Q: What does r²SCAN give for NbC6 (R-3m)?
A: The density is 4.38 g/cm³, the energy above competing phases is 553 meV/atom, the cohesive energy is 7.08 eV/atom and the states at Fermi level is 0.16 per eV per atom.